Calculated properties

DFT (r2SCAN) run on Zr2Co2In [P4/mbm], (201) surface finished: work function = 4.0 eV
DFT (r2SCAN) run on Lu₂NiIn₂Sn₄(041) surface [Cmmm], no spin finished: work function = 3.9 eV
DFT (r2SCAN) run on GdNiGa3Ge [I4/mmm], (116) surface finished: work function = 3.9 eV
DFT (r2SCAN) run on Hf₂Ir(112) surface [Pnma] finished: work function = 4.0 eV